Simulation summary

With DFT-PBEsol, we obtain for SrBaLiO6At (space group F-43m, cubic) a lowest optical phonon frequency at Γ (imaginary shown as negative) of -99.34 cm⁻¹ and a birefringence Δn (ne − no) of 0.000.
With EAM (force field), we obtain for CuAg9 (space group P4/m, tetragonal) a lowest optical phonon frequency at Γ (imaginary shown as negative) of 81.28 cm⁻¹.
Calculations on Ga2CuPt4La (space group C2/m, monoclinic) with SevenNet-l3i5 (machine-learned potential) yield a lowest optical phonon frequency at Γ (imaginary shown as negative) of 45.51 cm⁻¹.
With PET-OMAD-S (machine-learned potential), we obtain for W2GeSi3 (space group Cm, monoclinic) a lowest optical phonon frequency at Γ (imaginary shown as negative) of 126.5 cm⁻¹.
Calculations on C12H16Cl4N2O6Pt (space group P-1) with rVV10 yield a lowest optical phonon frequency at Γ (imaginary shown as negative) of 42.59 cm⁻¹.
With PET-OMat-S (machine-learned potential), we obtain for ScGa2YN4 (space group Pmm2) a lowest optical phonon frequency at Γ (imaginary shown as negative) of 114.2 cm⁻¹.
Calculations on PbBi2ZnO6 (space group R3, rhombohedral) with MACE-MPA-0 (machine-learned potential) yield a lowest optical phonon frequency at Γ (imaginary shown as negative) of 40.84 cm⁻¹.
Calculations on SnBa2Te5 (space group Cm, monoclinic) with PET-MAD-S 1.6 (machine-learned potential) yield a lowest optical phonon frequency at Γ (imaginary shown as negative) of 32.06 cm⁻¹.
Calculations on Al4CoMn3 (space group P4/mmm, tetragonal) with MACE-MPA-0 (machine-learned potential) yield a lowest optical phonon frequency at Γ (imaginary shown as negative) of 108.9 cm⁻¹.
Calculations on In7P6Sb (space group Cm) with PET-OMAD-S (machine-learned potential) yield a lowest optical phonon frequency at Γ (imaginary shown as negative) of 41.37 cm⁻¹.
With PET-OMat-S (machine-learned potential), we obtain for Ir4RuFe (space group P2/m, monoclinic) a lowest optical phonon frequency at Γ (imaginary shown as negative) of 84.55 cm⁻¹.
With PET-OMAD-S (machine-learned potential), we obtain for Ga2Mo (space group P6_222, hexagonal) a lowest optical phonon frequency at Γ (imaginary shown as negative) of 50.40 cm⁻¹.
With MACE-MPA-0 (machine-learned potential), we obtain for ScNaTe2 (space group R-3m, rhombohedral) a lowest optical phonon frequency at Γ (imaginary shown as negative) of 83.77 cm⁻¹.
With vdW-DF2, we obtain for Sc2Sr2O5 (space group P4/mmm, tetragonal) a lowest optical phonon frequency at Γ (imaginary shown as negative) of 27.45 cm⁻¹.
With optPBE-vdW, we obtain for HgF (space group I4/mmm, tetragonal) (1 GPa) a lowest optical phonon frequency at Γ (imaginary shown as negative) of 42.05 cm⁻¹.
Calculations on Pb2Co2Ca (space group I4/mmm, tetragonal) with PET-OMat-S (machine-learned potential) yield a lowest optical phonon frequency at Γ (imaginary shown as negative) of 26.36 cm⁻¹.
Calculations on BiNi2GaO6 (space group R3) with MACE-MPA-0 (machine-learned potential) yield a lowest optical phonon frequency at Γ (imaginary shown as negative) of 145.3 cm⁻¹.
Calculations on NiIrCoTa (space group Pmmm, orthorhombic) with DFT-r2SCAN yield a lowest optical phonon frequency at Γ (imaginary shown as negative) of 129.0 cm⁻¹.
Calculations on Ni2Co2RuSi10 (space group R3m, rhombohedral) with SevenNet-l3i5 (machine-learned potential) yield a lowest optical phonon frequency at Γ (imaginary shown as negative) of 50.61 cm⁻¹.
Calculations on Tl2TaTi3C2 (space group P3m1, trigonal) with DFT-PBEsol yield a lowest optical phonon frequency at Γ (imaginary shown as negative) of 46.34 cm⁻¹.
Calculations on AgCo4Rh3 (space group Pmm2, orthorhombic) with SevenNet-0 (machine-learned potential) yield a lowest optical phonon frequency at Γ (imaginary shown as negative) of 34.88 cm⁻¹.
Calculations on HfNb2N (space group P4/nmm) with DFT-HSE06 yield a lowest optical phonon frequency at Γ (imaginary shown as negative) of 75.04 cm⁻¹.
Calculations on Zn3Cd2MgTe6 (space group Cm, monoclinic) with PET-OMat-S (machine-learned potential) yield a lowest optical phonon frequency at Γ (imaginary shown as negative) of 31.98 cm⁻¹.
With DFT-PBEsol, we obtain for VFePdNi (space group P2/m) a lowest optical phonon frequency at Γ (imaginary shown as negative) of 88.40 cm⁻¹.